Computed values

Formula; System; Functional; Remark; Solute segregation energy at the fracture surface, lowest-energy site of both surfaces, relative to a substitutional site in bulk W (negative means attraction to the surface) [eV]
Co at the Σ3 (111)[1-10] symmetric tilt grain boundary in bcc W; one solute atom per 0.70 nm²; DFT (r2SCAN); not checked against measurements; -1.32